Calculated properties

We ran TASK on r²SCAN+rVV10 geometries on I-doped 2H-MoTe2 (P63/mmc) with 1% of Te sites substituted (2.6×10²⁰ cm⁻³) (periodically doped bulk layered solid, neutral dopants, cell held at the pristine r2SCAN+rVV10 size and shape, no spin-orbit interaction) (remark: not checked against measurements) and found that its share of the conduction band edge on I is 0.8 % and its spin splitting of the conduction band edge (minority minus majority) is 0.019 eV.